First-principles data

[r²SCAN+rVV10] Nd3AgSiSe7 (P63), at 600 K: size of cubic forces relative to harmonic forces in per cent for classical thermal motion = 24, percent 4-phonon contribution to τ⁻¹ of heat-carrying phonons = 12, percentage contribution of tunneling to thermal conductivity = 25
[DFT-r2SCAN] TbS2 (P21/c), at 600 K: size of cubic forces relative to harmonic forces in per cent for classical thermal motion = 22, percent 4-phonon contribution to τ⁻¹ of heat-carrying phonons = 10, percentage contribution of tunneling to thermal conductivity = 15
[DFT-r2SCAN] HfLaO6Sb (P-31c), T = 300 K: size of cubic forces relative to harmonic forces in per cent for classical thermal motion = 14, percent 4-phonon contribution to τ⁻¹ of heat-carrying phonons = 4, percentage contribution of tunneling to thermal conductivity = 5
[r²SCAN+rVV10] As4CdIn2Si (I-42m), T = 300 K: size of cubic forces relative to harmonic forces in per cent for classical thermal motion = 18, percent 4-phonon contribution to τ⁻¹ of heat-carrying phonons = 15, percentage contribution of tunneling to thermal conductivity = 1